1. amorphous HfO2 with 6.7 OH per nm², reaction [C6H5N]H* + Y(MeCp)3 → [C6H5N]Y(MeCp)2* + MeCpH (Y(MeCp)3 = tris(methylcyclopentadienyl)yttrium) at a full inhibitor layer of aniline (bound by aniline + OH* → C6H6N* + H2O; 4.2 per nm²), 1.19 nm² cell, gas at 10 Pa: transition-state theory on HSE06-D3(BJ)//r2SCAN+rVV10 (remark: not checked against measurements; from a constrained structure, not a true saddle; one patch of a glass that a learned potential made; with estimated vibrations) common logarithm of the forward reaction rate coefficient (per second, from the adsorbed state) at 250 °C -26.7